Cd7TlP16 (space group P1, #1) by r2SCANh => calculated electronic band gap Eg with SOC included 0.79 eV
TiAs2O5 (space group P2_1/c, #14) by HSE06 hybrid DFT => calculated electronic band gap Eg with SOC included 4.63 eV, energy above the lowest-energy combination of other phases 38 meV atom⁻¹
La8Ti7IrNb7WO48 (space group P1, #1) by r2SCANh => calculated electronic band gap Eg with SOC included 1.74 eV, energy above the lowest-energy combination of other phases 11 meV atom⁻¹
Li6Mg6In6Te17Se (space group P1, #1) by HSE06 hybrid DFT => calculated electronic band gap Eg with SOC included 2.20 eV